In5P3S3 (Pmm2) | r2SCAN+rVV10 and r2SCAN | position of the strongest Raman peak: 98 1/cm | percentage of the total Raman spectral area in the strongest line: 43 | Raman scattering efficiency of the most intense mode: 2300 ×10⁻⁹ per cm per sr | sum of the scattering efficiencies of all Raman lines: 5300 ×10⁻⁹ per cm per sr | ⟨ε∞⟩: 7.22